DFT results

La4ZnTe3 in Pm-3m; r2SCAN+rVV10; bulk modulus 57 GPa